| Crystal | Space group | Case | Functional | Median heat-carrier MFP [nm] | Median heat-carrier speed [km/s] | κ-weighted median phonon relaxation time [ps] |
|---|---|---|---|---|---|---|
| NaAl(PO4)F | C2/c | at 600 K | r2SCAN meta-GGA | 2.7 | 3.5 | 0.89 |
| Lu2MnS4 | Fd-3m | at 300 K | r2SCAN meta-GGA | 200 | 2.2 | 75 |